Simulation summary

Crystal  Symmetry  Case  Functional  Remark  Result
dissociation of adsorbed Ni(CH2CHCH2)2 into adsorbed Ni(CH2CHCH2)(CH2CHCH) and an adsorbed H atom on Ni-terminated δ-Ni2Si(100) (axes b < a < c)  -  -  r2SCAN+rVV10//rev-vdW-DF2  this method puts whole depositions too far uphill  reaction energy E_rxn, non-interacting separate adsorbates 0.25 eV
GaAs  F-43m  P on As's site at the perfect screw dislocation, Burgers vector 1/2⟨110⟩, line along ⟨110⟩, core structure: glide set, reconstructed with a double period, one defect per 16.0 Å of line  r2SCAN meta-GGA  this method missed its lab check in Si  defect–dislocation binding energy at EF = EV + 0.14 eV, positive for attraction 0.05 eV; defect–dislocation binding energy at EF = EV + 0.79 eV, positive for attraction 0.05 eV
titanium monosilicide (TiSi)  Pnma  isolated [010] wire in vacuum, 1.36 nm in diameter,, 36 atoms per unit cell, composition Ti18Si18, T = 300 K, transport along the wire axis  RPBE on rescaled r2SCAN geometries  not checked against measurements; functionals differ widely on its moments  conductance in the ballistic limit 4.16 G₀; area-normalized ballistic conductance 0.216 ×10¹⁵ S/m²; ballistic conductance per area normalized to the bulk value 0.856; σ/σ_bulk in the constant relaxation time approximation with τ = τ_bulk 0.344; ratio of majority-spin to total ballistic conductance 52 %
β-trisilicon tetranitride  -  Tc_Si center, charge -2, spin 1/2, about C1 symmetry, nucleus: Si with 4 N at 1.64 to 1.77 Å, 3.03 Å from the atom with the most spin  DD-PBE0 on HSE06 geometries  the isotropic part lacks core polarization  ²⁹Si isotropic hyperfine coupling constant -13.6 MHz; ²⁹Si dipolar hyperfine coupling T (A∥ = a_iso + 2T) -1.16 MHz
cubic rocksalt (B1) GaN with magnesium and tin substituting 16.7% and 16.7% of the cations, respectively  -  0 GPa, Ga32Mg8Sn8N48 quasirandom supercell, single configuration  r2SCAN meta-GGA  not checked against measurements  unit-cell dimension a 4.311 Å
amorphous InGaZnO4  -  Ga atom (bonded to 5 O; to 6 O without the defect; 3.64 Å from the defect) at an O vacancy holding one H (charge -1; as H on metal; the missing O was bonded to 1 Ga and 3 Zn; nearest metals Zn at 1.6 Å, Zn at 1.8 Å, Ga at 1.9 Å, Zn at 2.0 Å and In at 3.4 Å)  LAK on r2SCAN geometries  such values missed their lab check; a learned potential made the glass; metals trap two of the electrons, and in HSE06 such forms are almost never as stable as charge +1  quadrupole interaction constant C_Q of the ⁷¹Ga nucleus 15.3 MHz
SiCl4* → SiCl3* + Cl* on Co/Si-terminated CoSi(100) with 3.4 preadsorbed PF3 per nm²  -  lateral cell area: 1.17 nm²  harmonic transition-state theory on rev-vdW-DF2  this method missed its lab check on clean surfaces' barriers; DFT didn't follow the whole path; may be too fast, as any rise to the separated fragments isn't counted  log10 k_fwd (s⁻¹) at 200 °C 7.0; log10 k_fwd (s⁻¹) at 300 °C 7.8; log10 k_fwd (s⁻¹) at 400 °C 8.4
H at an interstitial site near the interface between (001)-oriented bixbyite In2O3 and an amorphous Al2O3 overlayer  -  host a-Al2O3, depth from interface 1: 1.2 Å, bonded neighbors: 1 O at q = +1, 2 In at q = -1  TASK  one site in one model; its depth differs with its charge; the same calculation in HSE06 missed its lab check  effective U for charge state 0 -4.23 eV